DFT results

crystal, space group, system, theory, remark, result
neptunium iodide (NpI3), #176, "(0001) slab, 6.8-Å-thick slab", r²SCAN, not the ground state, electron affinity 4.75 eV
Pt-Pd-Ni compound Pt2Pd2Ni5, #12, "(100) slab, 15.6-Å-thick slab", HSE, -, magnetic moment 0.67 μB per atom
ordered HfS1.25Se0.5Te0.25, #8, "neutral sulfur monovacancy (site 2 of 5), 24 atoms per supercell", r2SCAN+rVV10, -, density of states within about 0.4 eV of the Fermi level 0.283 states/eV per atom
TiIr2RhAl4, R-3m, "(11-20) surface, 4.3 Å film", HISS, not the ground state; doubtful: it includes the strain energy of another functional's geometry, surface energy 1.93 J/m²
Mn-Au-Ag compound MnAu4Ag, #123, -, r2SCAN+rVV10, not the ground state, density of states within about 0.2 eV of the Fermi level 0.307 states/eV per atom; spin polarisation near the Fermi level -13.49 %; largest spin moment on one atom 4.341 μB
ordered W0.4Mo0.6S0.4Se1.6, #8, "two-dimensional structure, 2 layers thick", optB88-vdW, -, ionization energy 5.44 eV
Hf3CoNi2Al3, P-62m, -, r²SCAN, -, density of states within about 0.4 eV of the Fermi level 0.583 states/eV per atom
BaTiV2O8, P-3m1, -, GGA-PBEsol, -, calculated band gap 2.31 eV